Simulation summary

r2SCAN meta-GGA gives tetragonal PbGeTe$_4$ (I422, No. 97) a lattice constant a of 6.918 Å, a cell length c of 7.852 Å, a density of 6.983 g/cm^3, an avg. NN distance r$_{NN}$ of 2.958 Å, a smallest first-neighbour distance of tellurium of 2.782 Å and a longest Te–X distance (X = first-shell neighbor) of 2.782 Å.
r2SCAN meta-GGA predicts that hexagonal InPt$_5$ (P-62m, No. 189) has a lattice constant a of 4.878 Å, a cell length c of 4.653 Å, a density of 18.88 g/cm^3 and an avg. NN distance r$_{NN}$ of 2.793 Å.
HSE06 hybrid DFT predicts that ZnTlAlSe3Te (P1) has a lattice constant a of 5.716 Å, a unit-cell parameter b of 5.743 Å, a cell length c of 7.113 Å, a density of 5.596 g/cm^3, an avg. NN distance r$_{NN}$ of 2.492 Å and an average distance between Se and its 3 nearest neighbours of 2.532 Å.
r2SCAN meta-GGA gives tetragonal Al$_3$PAs$_2$ (I-4m2, No. 119) a lattice constant a of 3.967 Å, a cell length c of 16.81 Å, a density of 3.287 g/cm^3, an avg. NN distance r$_{NN}$ of 2.419 Å, a smallest first-neighbour distance of phosphorus of 2.392 Å and a longest P–X distance (X = first-shell neighbor) of 2.392 Å.
r2SCAN meta-GGA gives YNi2SiP (Fmm2) a lattice constant a of 5.493 Å, a unit-cell parameter b of 5.506 Å, a cell length c of 9.453 Å, a density of 6.165 g/cm^3, an avg. NN distance r$_{NN}$ of 2.417 Å and an average distance between P and its 5 nearest neighbours of 2.291 Å.
r2SCAN meta-GGA predicts that orthorhombic MgSc$_2$ (Cmcm, No. 63) has a lattice constant a of 3.428 Å, a unit-cell parameter b of 16.27 Å, a cell length c of 5.137 Å, a density of 2.648 g/cm^3, an avg. NN distance r$_{NN}$ of 3.143 Å and an average distance between Mg and its 12 nearest neighbours of 3.227 Å.
r2SCAN meta-GGA gives trigonal YLaO$_3$ (P-3m1, No. 164) (+1% uniaxial strain along [0001]) a lattice constant a of 3.789 Å, a cell length c of 12.10 Å, a density of 6.088 g/cm^3, an avg. NN distance r$_{NN}$ of 2.349 Å, a smallest first-neighbour distance of lanthanum of 2.305 Å and a longest La–X distance (X = first-shell neighbor) of 2.691 Å.
r2SCAN+rVV10 predicts that trigonal GaSi$_2$HS (P3m1, No. 156) has a lattice constant a of 3.746 Å, a cell length c of 7.896 Å, a density of 2.750 g/cm^3 and an avg. NN distance r$_{NN}$ of 2.010 Å.